BaZn2P2 (I4/mmm), (100) surface, 7.9 Å film; AM05; electron affinity (EA): 3.29 eV
Zr₂TiS₆, freestanding sheet; PBEsol; electron affinity (EA): 5.60 eV
ordered SrClBr₀.₅I₀.₅ (R3m), (11-20) slab, t_film = 7.2 Å; HSE06@PBE; electron affinity (EA): 1.83 eV
HfSnO4 (P21/m), (010) surface, 3.5 Å film; RPBE; electron affinity (EA): 4.56 eV
ordered Ga₀.₅Al₀.₅N, thin film exposing the (110) face, ≈8-Å-thick layer, film plane {100} in the underlying cubic frame; LDA; electron affinity (EA): 3.82 eV
ordered ZnS₀.₄Se₀.₄Te₀.₂ (I-4m2), (100) slab, t_film = 4.0 Å; AM05; electron affinity (EA): 2.84 eV
ordered InTe₀.₅S₀.₅ (Pmn2₁), (100) slab, t_film = 4.3 Å; PBEsol; electron affinity (EA): 4.33 eV
ordered Mg₀.₅Zn₀.₅Se (R3m), (11-20) slab, t_film = 10.2 Å; LDA; electron affinity (EA): 3.94 eV
2H β-gallium(II) selenide, freestanding sheet, 2 layers thick; LDA; electron affinity (EA): 4.13 eV; vs expt.: GaSe (phase not stated): electron affinity = 3.35 eV
BaThTe4 (C2/m), (110) surface, 11.4 Å film; r2SCAN; electron affinity (EA): 3.57 eV
ordered Cd₀.₅Hg₀.₅Se (P3m1), (11-20) slab, t_film = 8.7 Å; revPBE+D3(BJ); electron affinity (EA): 4.28 eV
Ga₂NAs (P3m1), (11-20) slab, t_film = 7.3 Å; PBE; electron affinity (EA): 4.42 eV